Simulation summary

An O atom (bonded to 1 In, 1 Ga and 1 Zn; to 2 In, 1 Ga and 1 Zn without the defect; 1.72 Å from the defect) at an O vacancy (charge +2; the missing O was bonded to 2 Ga and 1 Zn; nearest metals Ga at 1.8 Å, Zn at 2.0 Å, Ga at 2.1 Å, Ga at 3.3 Å and Ga at 3.7 Å) in InGaZnO4 in a low-density amorphous state at 5.53 g/cm³ was studied in r²SCAN (remark: such values missed their lab check; a learned potential made the glass), where its electric quadrupole coupling constant C_Q of the O-17 nucleus equals 5.40 MHz and its asymmetry parameter η of the electric field gradient tensor equals 0.71.

Within CCSD(T)//ωB97X-D3(BJ), the gas-phase dissociative electron attachment e⁻ + SbF2 → SbF⁻ + F (remark: not checked against measurements) is found to have a thermodynamic energy threshold E_thr at 0 K of 3.24 eV.

Within r2SCAN+rVV10, 3-hexyne adsorbed on α-cristobalite SiO2(101) with 2.4 OSiMe3 and 2.4 OH per nm² (coverage 0.61 per nm², intact) (remark: distant slab atoms move, so it may depend on the cell's size; one of several forms of this termination; at best metastable, as a reacted form is lower in r2SCAN+rVV10) is found to have a net Bader charge of the adsorbate of 0.03 e and a ΔE_vac on adsorption of -0.12 eV.

Within r2SCAN+rVV10, tBuOH adsorbed on Ru(0001), with a full layer of H in fcc hollows (coverage 0.99 per nm², intact) is found to have a shortest adsorbate-surface O(ads)···Ru(surf) contact (non-bonded) of 3.11 Å.

A hafnium vacancy (V_Hf) in m-HfO2 (net spin 0 μB at charge 0 and 1 μB at charge -1) was studied in DD-r2SCAN (remark: a lower electronic state was found; the carrier changes its orbital on the way; one vibration describes it poorly; the host also self-traps holes; such barriers missed their lab check, and real ones can be far lower), where its classical barrier for hole capture at charge state -1 (configuration-coordinate diagram) equals 0.03 eV and its hole capture barrier from Marcus theory (initial charge state -1) equals 0.09 eV.

the reaction CH3CH2OH* → CH3CH2O* + H* on Mo(110) precovered with 10.7 F per nm² (1.12 nm² cell) was studied in harmonic transition-state theory on RPBE//rev-vdW-DF2 (remark: the layer has a lower arrangement that the search missed; the barrier may be too high, as the path starts above the reactants' lowest state), where its log10 kf(200 °C) in s⁻¹ equals 5.0, its log10 kf(300 °C) in s⁻¹ equals 6.5, its log10 kf(400 °C) in s⁻¹ equals 7.5 and its 300 °C reverse rate constant per site at unit coverages, log10(k/s⁻¹) equals -1.4.

H2S on the fully Si–OH terminated Si(111) surface (coverage 0.87 per nm², intact) was studied in r2SCAN+rVV10 (remark: not checked against measurements; an idealized termination), where its adsorption energy, defined as E(adsorbate/surface) − E(surface) − E(free adsorbate) equals -0.44 eV.

Potassium incorporated on the silicon sublattice (K_Si) in zinc blende SiC (in the growth that favours it most, with chemical potentials relative to the elements of 0 eV for K and -0.53 eV for Si) was studied in r2SCAN with HSE06 band edges (remark: not converged with the cell's size; the defect may not keep this charge in a larger cell; not checked against measurements), where its E_f(q = +2, EF = E_VBM) equals 8.25 eV.